DFT results

Crystal  Symmetry  Functional  Refractive index n  n_max − n_min
Li₆Zr₄S₁₁  P-1, triclinic  r2SCAN, of the electrons alone, at long wavelengths  2.724  0.352
yttrium oxytungstate (Y₂WO₆)  P2₁2₁2₁, orthorhombic  r2SCAN, of the electrons alone, at long wavelengths  2.075  0.035
Sr₄Ga₃Al₃O₁₃  P-43n, cubic  r2SCAN, of the electrons alone, at long wavelengths  1.644  0.000
ordered Rb₀.₅Na₀.₅MgF₃  Cmcm, orthorhombic  r2SCAN, of the electrons alone, at long wavelengths  1.419  0.002
BiRhTe  P2₁3, cubic  r2SCAN, of the electrons alone, at long wavelengths  5.721  0.000
BaBeAlI₇  P1, triclinic  r2SCAN, of the electrons alone, at long wavelengths  1.899  0.051
La₂BeO₄  Pnma, orthorhombic  r2SCAN, of the electrons alone, at long wavelengths  1.965  0.085
CsBiO₂  C2/c, monoclinic  r2SCAN, of the electrons alone, at long wavelengths  1.901  0.286
lithium hexafluorotantalate (LiTaF₆)  R-3, rhombohedral  r2SCAN, of the electrons alone, at long wavelengths  1.458  0.002
Cu₂ZnSiTe₄  Pmn2₁, orthorhombic  r2SCAN, of the electrons alone, at long wavelengths  3.194  0.109
RbLi₂AcF₆  P4/mmm, tetragonal  r2SCAN, of the electrons alone, at long wavelengths  1.564  0.020
Nd₁₄Ti₁₅O₃₉S₁₂  C2, monoclinic  r2SCAN, of the electrons alone, at long wavelengths  2.445  0.038
PbCuScS3  C2/m  r2SCAN, of the electrons alone, at long wavelengths  3.070  0.272
Cs2Hf2TaF15  P4/m  r2SCAN, of the electrons alone, at long wavelengths  1.344  0.014
KLi2Br3  Cmc21  r2SCAN, of the electrons alone, at long wavelengths  1.567  0.009
AcBN₂  Cmc2₁, orthorhombic  r2SCAN, of the electrons alone, at long wavelengths  2.428  0.118